InSc₅GaN₇ (indium scandium gallium nitride) (space group Cm) | DFT-LDA (remark: doubtful: it includes the strain energy of another functional's geometry) | ΔH_f -1.73 eV per atom
LaInNi2O6 (space group R3) | r2SCAN meta-GGA | magnetization M 0.20 μB/atom
simple cubic Sb | DFT-LDA (remark: doubtful) | electronic density of states near the Fermi level (within about 0.4 eV) 0.488 states/eV per atom
KScZr₂O₆ (potassium scandium zirconium oxide) (space group Amm2) | DFT (PBEsol) | orientationally averaged effective hole mass (harmonic average) 1.798 m_0